First-principles data

compound & system & theory & remark & out-of-plane IR intensity per cell [km/mol] \\
\hline
α-cristobalite SiO$_{2}$(101) surface with 4.9 single silanol groups per nm² & band of the antisymmetric N-C stretch of CH2 bonded to C and N (mixed with the rock of CH3 bonded to C; 3 modes per cell) at the reacting site after the step O-H* + Hf(NEt2)4 → O-Hf(NEt2)3* + HNEt2, supercell cross-section 1.6 nm² & r²SCAN+rVV10 & not checked against measurements; the product may have lower forms & 42 \\